* intermetallic CoNi4Al5(110) slab [C2/m, no. 12], 7.6 Å film: SCAN+rVV10 density of states within about 0.2 eV of the Fermi energy 0.470 states/eV per atom
* WRu4Al3 [I4/mmm], neutral Al-on-W antisite, 32-atom cell: r2SCAN average outward breathing displacement of the defect's nearest neighbours -0.008 Å, largest displacement magnitude among host-lattice atoms 0.049 Å